Calculated properties

Task: estimate the HSE06 result for a substitutional nitrogen impurity (N_O) in amorphous InGaZnO₄ (first shell of the O site before the defect is introduced: Ga at 1.89 Å, Zn at 2.02 Å, In at 2.18 Å) (remark: a learned potential made the glass; not checked against measurements, and a related check on crystals missed; one site in one model).
Answer: reaction energy of filling the O vacancy (negative if favourable) (from ½N2, charge 0 when empty and -1 when filled, Fermi level at the conduction band minimum) -0.53 eV and reaction energy of filling the O vacancy (negative if favourable) (from ½N2, charge +2 when empty and -1 when filled, Fermi level at the conduction band minimum) -0.32 eV